{"compound": "amorphous SiO2 with 4.1 OH per nm²", "system": "etch step (*O)3SiF + HCl(g) + NH3(g) → (*O)2SiClF + *OH + NH3(g) (HCl breaking the Si-O back bond, with NH3 as the proton's relay), at the Si that starts bonded to F at 1.58, O at 1.60, O at 1.61 and O at 1.63 Å, whose 1.63 Å bond breaks, 1.45 nm² cell", "method": "HSE06-D3(BJ)//r2SCAN+rVV10 with a ωB97M-V cluster correction", "remark": "not checked against measurements; a proton is already shared or passed in the adsorbed state; one patch of a glass that a learned potential made; one site of one small amorphous model; the reference surface relaxed to a lower form; the surface is metastable, as it has a lower form", "E_coads (both molecules before reaction, negative when bound) [eV]": -1.55}
{"compound": "β-Ga2O3", "space_group": "C2/m", "system": "Ca on Ga's site next to Li on Ga's site, in its lowest form at each charge", "method": "DD-r2SCAN", "remark": "not checked against measurements", "relaxation volume of the defect with charge 0 [Å3]": 13.2}
{"compound": "bare monoclinic ZrO2(-111)", "system": "N atom (bonded to H, C and Si, and to Zr of the surface) of intact adsorbed SiH2(NHtBu)2, coverage 0.75 per nm²", "method": "r2SCAN+rVV10", "N–H bond length [Å]": 1.02, "N–C bond length [Å]": 1.51, "N–Si bond length [Å]": 1.79, "bond length between adsorbate N and surface Zr [Å]": 2.53, "z − z(top heavy atom of the adsorbate-free surface) [Å]": 1.6}
{"compound": "monoclinic ZrO2 (P21/c) alloyed with Y and V at 6.25% and 6.25% of the metal sites, respectively", "system": "zero external stress, random alloy modelled by one Zr28Y2V2O64 SQS", "method": "r2SCAN", "remark": "not checked against measurements", "shortest pseudocubic lattice parameter [Å]": 5.149, "intermediate pseudocubic lattice parameter [Å]": 5.195, "longest pseudocubic axis [Å]": 5.383}
{"compound": "gas-phase formation of PtH2(CO)2 and AlH2(CH3) from PtH(CH3)(CO)2 and AlH3 via ligand exchange", "method": "PW6B95-D3(BJ)//ωB97X-D3(BJ)", "remark": "not checked against measurements", "ΔH of reaction at 298 K [kJ mol⁻¹]": -52.3}
{"compound": "bare Si(001)-2×1", "system": "band of the Ge-H stretch of GeH bonded to three Si (one mode per cell) at the reacting site after the step H2O(g) → OH* + H* (at neighbouring atoms of two dimers in one row (bare Ge and bare Ge)), simulation cell of 2.4 nm²", "method": "rev-vdW-DF2", "remark": "the product may have lower forms", "harmonic normal-mode frequency [cm^-1]": 2009}
{"compound": "N on O's site in amorphous Ga-Zn oxide (Ga:Zn = 1:5)", "system": "at an O site originally bonded to Zn at 1.93 Å, Zn at 1.95 Å, Zn at 1.95 Å, Zn at 2.02 Å", "method": "r2SCAN", "remark": "a learned potential made the glass; not checked against measurements, and a related check on crystals missed; one site in one model", "reaction energy ΔE for V_O (charge +2) + ½N2 → filled site (charge -1) with EF at the conduction band minimum (negative if favourable) [eV]": -1.27}
{"compound": "the reaction Hf(NH3)I2* → Hf(NH2)I2* + H* on Hf/N-terminated HfN(100)", "method": "RPBE//rev-vdW-DF2", "remark": "the barrier may be too low, as DFT didn't follow the whole path", "ETS − EIS, with the adsorbed reactant as initial state [eV]": 0.67}
{"compound": "amorphous In-Ga-Zn oxide (In:Ga:Zn = 3:2:1)", "system": "O atom (of a hydroxyl; neighbours Ga at 1.85 Å (which has 4 O), Zn at 2.18 Å (5 O); H at 0.972 Å; 0.97 Å from the defect) at interstitial H (charge +1; as a hydroxyl; nearest metals Ga at 2.4 Å, Zn at 2.5 Å, Ga at 3.1 Å, In at 3.2 Å and Zn at 3.7 Å)", "method": "LAK with a full core hole on r2SCAN geometries", "remark": "such values missed their lab check; a learned potential made the glass", "O K-edge absorption onset shift relative to the same atom without the defect [eV]": 1.98, "change in oxygen K-edge X-ray absorption centroid energy from that of the same atom without the defect [eV]": 0.75}
{"compound": "ionizing electron–Fe(CO)4(N2) collision in the gas phase that yields the Fe(CO)4 cation, a neutral N2 fragment and 2 free electrons", "method": "B2GP-PLYP-D3(BJ)//ωB97X-D3(BJ)", "remark": "this method's mean absolute error is over its lab check's limit; the double hybrid and the other functionals disagree; a ground state's spin is unsure", "thermochemical onset at 0 K [eV]": 9.50}
{"compound": "polar Pca2_1 Hf0.5Zr0.5O2(001) slab between the (110) faces of two molybdenum electrodes shorted together", "system": "8 cation planes thick, ordered alloy, bcc Mo strained to fit the film, single domain, polarization counted from cubic fluorite, with Si in place of all the outermost cations at its top interface, polarized away from the top interface", "method": "RPBE on r2SCAN+rVV10 geometries", "remark": "not checked against measurements", "electric field across the film thickness (negative when opposing the polarisation) [MV/cm]": -1.4}
{"compound": "sapphire (alumina)", "system": "Si-for-Al substitution paired with an Y-for-Al substitution, energetically preferred configuration in each charge state", "method": "HSE06", "remark": "not checked against measurements", "relaxation volume for q = -1, EF at the VBM [Å3]": 23.6, "relaxation volume for q = -1, EF at the CBM [Å3]": 15.4, "rate of change of the formation energy with equibiaxial tensile strain in (001), charge -1, Fermi level at the top of the valence band [meV/%]": -717, "dE^f/dε under [100] uniaxial tension, charge state -1, EF = EV [meV/%]": -251}